r2SCAN+rVV10 run on Me2S2 adsorbed on hydroxylated α-Al2O3(0001), with 15.3 bridging OH per nm², coverage 0.73 × 10¹⁴ cm⁻², molecular state finished: shortest hydrogen bond (O-H···S, from the surface's H to the acceptor) = 2.48 Å
LAK on r2SCAN geometries run on InGaZnO4 in the amorphous state, In atom (neighbours O at 2.00, 2.05, 2.09 and 2.21 Å; nearest metal Zn at 2.96 Å; 2.36 Å from the defect) at an O vacancy (charge +2; the missing O was bonded to 3 In and 1 Zn; nearest metals In at 2.2 Å, Zn at 2.3 Å, In at 2.4 Å, In at 2.6 Å and Ga at 3.1 Å) (remark: such values missed their lab check, which had only other elements; a learned potential made the glass) finished: quadrupole coupling C_Q of ¹¹⁵In = -389 MHz, field-gradient asymmetry η = 0.64
PBEsol on r2SCAN geometries run on Mg atom dissolved interstitially in amorphous LaAlO3, total charge +2, EF halfway between the band edges, sample mean over cells with the metal at each cell's lowest-energy site (remark: not checked against measurements; a learned potential made the glass) finished: solution energy (against bulk Mg) = -2.68 eV, solution energy (against a free Mg atom) = -4.39 eV
r2SCAN+rVV10 run on chlorine-passivated Si(100)-2×1 surface with one chlorine atom on each dimer atom, etch step (*Si)2(*SiCl)Si• + CHF3(g) → (*Si)2(*SiCl)SiF + CHF2(g) (the dangling bond taking F from CHF3), 1.18 nm² supercell finished: zero-point correction to the activation barrier (from the adsorbed state) = -0.06 eV, zero-point correction to the transition-state energy (relative to the separated reactants) = -0.05 eV, zero-point correction to the adsorption energy before reaction = 0.01 eV, zero-point correction to the reaction energy (from the separated reactants to the separated products) = -0.09 eV
r2SCAN-D4//ωB97X-D3(BJ) run on gas-phase ion-pair formation e⁻ + Si(OH)(OtBu)3 → Si(OtBu)3⁺ + OH⁻ + e⁻ (remark: not checked against measurements) finished: thermochemical threshold energy at 0 K = 9.46 eV
HSE06 on r2SCAN geometries run on gallium zinc oxide (amorphous, 1 Ga per 5 Zn), O vacancy holding one H (charge 0; as H on metal; the missing O was bonded to 1 Ga and 3 Zn; nearest metals Ga at 1.6 Å, Zn at 2.0 Å, Zn at 2.1 Å, Zn at 2.8 Å and Ga at 3.2 Å) (remark: not checked against measurements; a learned potential made the glass; this form is never the stable one in HSE06) finished: standard deviation of the whole ESR pattern from In, Ga and H hyperfine splittings = 52.0 mT, standard deviation of the whole ESR pattern from In, Ga and H hyperfine splittings (without the nucleus that adds most) = 3.8 mT, participation ratio of the spin (as a share of a cell of about 150 atoms) = 0.047
RPBE run on hcp cobalt, Pd_{Co} defect (remark: this method missed its lab check) finished: lowest principal value of the elastic dipole (positive if it expands the crystal) = 6.1 eV, middle principal value of the elastic dipole (positive if it expands the crystal) = 6.9 eV, highest principal value of the elastic dipole (positive if it expands the crystal) = 6.9 eV
r2SCAN-D4/SMD//B3LYP-D4 run on aqueous-phase oxidation of SiHF2-H at the Si-H bond by the HO2⁻ anion, 3 more waters included explicitly, 1 mol dm⁻³ etchant, oxidation proceeds stepwise (remark: this method missed its lab check; no saddle was found, so a constrained structure stands in for it) finished: Gibbs energy of the first transition state relative to the separated reactants (Si-O forms and H transfer, 25 °C) = 20.1 kJ/mol
PBEsol on r2SCAN geometries run on ditungsten carbide [#162], Al_{W} defect (remark: not checked against measurements) finished: solution energy (against bulk Al and bulk W) = 0.26 eV
r2SCAN+rVV10 run on isolated W(ads) on biaxially strained Cu(100) (ε = −1.5%, compressive) (remark: functionals disagree on its spin) finished: distance to the nearest Cu atom (at its lowest site) = 2.50 Å, height above the clean surface's outermost atom (at its lowest site) = 1.78 Å, Bader charge (at its lowest site) = 0.26 e, magnitude of its Hirshfeld spin moment (at its lowest site) = 3.31 μB
ωB97M-V//ωB97X-D3(BJ) run on gas-phase dissociation ZrF4(NCMe)⁻ → ZrF3(NCMe)⁻ (rearranged) + F, NCMe: acetonitrile (remark: not checked against measurements) finished: dissociation energy at 0 K = 4.86 eV
HSE06+D3(BJ)//r2SCAN+rVV10 run on lone copper adatom on the bare (-111) facet of monoclinic-phase HfO2, no chemical reaction with the support (remark: the same calculation in r2SCAN+rVV10 missed its lab check) finished: binding energy against the free atom (positive if bound) = 1.29 eV
RPBE on r2SCAN+rVV10 geometries run on single Mo adatom on free-standing pristine monolayer 1H-MoS2 under 6% biaxial tensile strain (remark: not checked against measurements; may not be converged; assumes that the spin changes freely) finished: barrier to pass through the sheet from its deepest site = 2.02 eV
r2SCAN+rVV10 run on a shorted capacitor of tetragonal (P4mm) PbTiO3 (001) between Al(001) electrodes, 17 cation planes thick, ending in PbO, fcc Al strained to fit the film, abrupt single-domain model, at the interface that the polarization points away from (remark: not checked against measurements) finished: areal density of contacts from the film's O to the electrode's Al = 6.6 per nm², shortest length of contacts from the film's O to the electrode's Al = 1.74 Å, mean length of contacts from the film's O to the electrode's Al = 1.74 Å, areal density of contacts from the film's Pb to the electrode's Al = 6.6 per nm², shortest length of contacts from the film's Pb to the electrode's Al = 3.10 Å, mean length of contacts from the film's Pb to the electrode's Al = 3.10 Å
r2SCAN run on vanadium disilicide [#180], off-center N on Si's site (remark: not checked against measurements) finished: formation energy relative to that of N's most stable site (extreme V-rich limit, where a native defect costs no energy) = 0.08 eV, formation energy relative to that of N's most stable site (extreme Si-rich limit, where a native defect costs no energy) = 2.52 eV, formation energy relative to that of N's most stable site (chemical potentials midway between their two extremes) = 0.96 eV
rev-vdW-DF2 run on CH2CHCH adsorbed on the Si-terminated (112) surface of tetragonal MoSi2 (remark: this method missed its lab check) finished: formation energy (against CH4(g) and H2(g)) = 2.32 eV
PBEsol run on coherent epitaxial Zn film on Rh(111) (remark: the same calculation in r2SCAN+rVV10 missed its lab check on wetting) finished: energy per atom to add monolayer 1 from the unstrained bulk metal (negative if it wets) = -0.85 eV, energy per atom to add monolayer 2 from the unstrained bulk metal = -0.10 eV, energy per atom to add monolayer 3 from the unstrained bulk metal = -0.04 eV, change in surface energy from the first monolayer, against the bulk metal = -2.20 J/m², binding energy per atom of the first monolayer against free atoms (positive if bound) = 2.43 eV, energy per atom to bury the first monolayer under the substrate's top layer = 0.27 eV
ωB97X-D3(BJ) run on gaseous RhOI⁺, quartet, cation of: iodooxorhodium (remark: a ground state's spin is unsure) finished: Rh-O distance = 1.654 Å, Rh-I distance = 2.487 Å, I-Rh-O angle = 102 degrees
r2SCAN+rVV10 + harmonic transition-state theory on rescaled r2SCAN geometries and vibrations run on TiN [Fm-3m], H migration by the interstitial mechanism, no tunneling (remark: not checked against measurements) finished: log10 of the diffusivity in m²/s (100 °C) = -11.8, log10 of the diffusivity in m²/s (400 °C) = -9.3, log10 of the diffusivity in m²/s (800 °C) = -8.2, activation energy of diffusion (Arrhenius slope at 400 °C) = 0.41 eV, log10 of the diffusion prefactor D0 in m²/s (400 °C) = -6.3
r2SCAN ΔSCF run on c-indium oxide, (H_{i} + Zn_{In}) complex, charge 0, on the In site with 6 O at 2.13 to 2.23 Å, atom: In with 6 O at 2.12 to 2.50 Å, 3.4 Å from the defect (remark: such values missed their lab check, which had only other elements) finished: core-level In 3d binding-energy shift (relative to the same site in the perfect crystal) = 0.24 eV, core-level In 3d binding-energy shift (relative to the mean over In's sites in the perfect crystal) = 0.25 eV, initial-state part of the In 3d shift (relative to the same site in the perfect crystal) = 0.23 eV, final-state (screening) part of the In 3d shift (relative to the same site in the perfect crystal) = 0.01 eV
HSE06 (partly with r2SCAN force constants) + T-matrix and Boltzmann transport run on 4H-SiC [P63mc], interstitial Cu, 4H polytype, charge +1, no free-carrier scattering, averaged over directions (remark: the same calculation in r2SCAN missed its lab check on dopants that give free carriers; the defect's scattering is probably a little low; from a small supercell, whose images affect the defect strongly) finished: lattice thermal conductivity at 300 K (1e17 defects/cm³) = 468 W/(m K), lattice thermal conductivity at 300 K (1e18 defects/cm³) = 441 W/(m K), lattice thermal conductivity at 300 K (1e19 defects/cm³) = 348 W/(m K), lattice thermal conductivity at 300 K (1e20 defects/cm³) = 192 W/(m K)
transition-state theory on rev-vdW-DF2//r2SCAN+rVV10 (no better than guessing on published processes) run on bare TiN(100) surface relative to an amorphous Si3N4 surface with NH2 and NH densities of 4.3 and 4.3 nm⁻², initial uptake of bis(ethylcyclopentadienyl)ruthenium after the inhibitor 1-hexyne (100 Pa; a full layer wherever it stays), gas-phase precursor at a pressure of 10 Pa (remark: this method missed its lab check on sticking probabilities; first steps on ideal surfaces, not a film's selectivity; one patch of a glass that a learned potential made; the limits are for a further step that takes 1 s or no time; the slab has a lower form; this approach missed its lab check on selectivity; uptake on Si3N4 is rough; uptake on TiN(100) may be too low) finished: lower limit of log10 of the uptake rate on TiN(100) over that on Si3N4 (150 °C) = 14.8, lower limit of log10 of the uptake rate on TiN(100) over that on Si3N4 (350 °C) = 10.2, upper limit of log10 of the uptake rate on TiN(100) over that on Si3N4 (150 °C) = 18.7, upper limit of log10 of the uptake rate on TiN(100) over that on Si3N4 (350 °C) = 12.9
scalar-relativistic r2SCAN run on an isolated pair of neutral Si and Xe atoms, lowest electronic state found finished: energy of the next electron configuration found above the lowest (0.25 Å apart) = 0.35 eV, energy of the next electron configuration found above the lowest (0.3 Å apart) = 0.14 eV, energy of the next electron configuration found above the lowest (0.35 Å apart) = 0.50 eV, energy of the next electron configuration found above the lowest (0.4 Å apart) = 0.61 eV, energy of the next electron configuration found above the lowest (0.45 Å apart) = 0.02 eV, energy of the next electron configuration found above the lowest (0.5 Å apart) = 0.98 eV
HSE06 (relaxed in HSE06) run on F on O's site in amorphous In-Ga-Zn oxide (In:Ga:Zn = 4:2:3), at an O site originally bonded to In at 2.09 Å, In at 2.19 Å, In at 2.24 Å, In at 2.28 Å, Fermi level at the conduction band minimum, against ½F2 and ½O2 (remark: a learned potential made the glass; not checked against measurements; one site in one model) finished: formation energy (charge +1) = -1.46 eV, formation energy (charge -1) = -0.17 eV
transition-state theory on rev-vdW-DF2//r2SCAN+rVV10 (no better than guessing on published processes) run on amorphous WO3 with 4.1 OH per nm² (a model of tungsten's native oxide) versus amorphous SiO2 with 4.1 OH per nm², initial uptake of (cyclopentadienyl)trimethoxohafnium with no inhibitor, precursor at 10 Pa (remark: this method missed its lab check on sticking probabilities; first steps on ideal surfaces, not a film's selectivity; one patch of a glass that a learned potential made; the slab has a lower form; this approach missed its lab check on selectivity; uptake on oxidised W may be too high) finished: log10 of the uptake rate on oxidised W over that on SiO2 (150 °C) = 0.0, log10 of the uptake rate on oxidised W over that on SiO2 (250 °C) = 0.3, log10 of the uptake rate on oxidised W over that on SiO2 (350 °C) = 1.6
RPBE//rev-vdW-DF2 run on reaction Mo(CH2CHCH2)4(g) + NH3(g) → Mo(s) + 11/3 CH3CHCH2(g) + HCN(g) (remark: this method missed its lab check, putting depositions too far uphill) finished: electronic reaction energy = -1.17 eV, reaction free energy with each gas at 1 bar (200 °C) = -4.06 eV, reaction free energy with each gas at 1 bar (300 °C) = -4.61 eV, reaction free energy with each gas at 1 bar (400 °C) = -5.16 eV
HSE06 on r2SCAN geometries run on indium antimonide [#216], slip by 1/2[1-10] on (111), shuffle-set slip (remark: not checked against measurements; the cell has little or no gap) finished: unstable stacking fault energy (relaxed only along the normal) = 778 mJ/m²
r2SCAN + Boltzmann transport with a constant mean free path run on LaIrGe (lanthanum iridium germanide) [#109], structure optimized with r2SCAN (remark: not checked against measurements) finished: transverse orbital magnetoresistance Δρ/ρ (averaged over three axes, with field times mean free path at 100 T nm) = 1.4 %, transverse orbital magnetoresistance Δρ/ρ (averaged over three axes, with field times mean free path at 1000 T nm) = 35 %, longitudinal orbital magnetoresistance Δρ/ρ (averaged over three axes, with field times mean free path at 100 T nm) = 0.55 %, longitudinal orbital magnetoresistance Δρ/ρ (averaged over three axes, with field times mean free path at 1000 T nm) = 7.6 %
r2SCAN on r2SCAN+rVV10 geometries run on borophosphosilicate glass with three B and two P to 14 Si (modelled as Si28B6P4O75), reaction B-O + H2 → B-H + H-O of one molecule with one B-O bond, at one 1.35 Å bond picked as typical, with the attacked B bonded to 3 O, and the leaving O to 1 B and 1 Si at an angle of 142° to the bond (remark: the same calculation in r2SCAN+rVV10 missed its lab check on reaction energies; the glass is a bond-switching model) finished: reaction energy (from the free gas and the empty glass, negative if favourable) = 1.01 eV
HISS run on N_O defect in a-In-Zn-O (In/Zn = 2/1) (remark: a learned potential made the glass; not checked against measurements, and a related check on crystals missed; the sites that gave a value needn't be typical) finished: standard deviation over sites of the reaction energy of filling the O vacancy (from ½N2, charge 0 when empty and -1 when filled, Fermi level at the conduction band minimum) = 0.64 eV
CCSD(T)//ωB97X-D3(BJ) run on capture of a free electron by vapor-phase Ni(CO)4 with dissociation to Ni(CO)3⁻ + CO (remark: not checked against measurements) finished: thermochemical threshold energy at 0 K = 0.24 eV
PBEsol + transition-state theory with r2SCAN vibrations run on dihafnium silicide [#140], Hf on Si's site paired with one Si vacancy (remark: the same calculation in r2SCAN missed its lab check on diffusion in compounds) finished: log10 of the defect's own diffusion coefficient in cm²/s at 300 °C (along c) = -22.1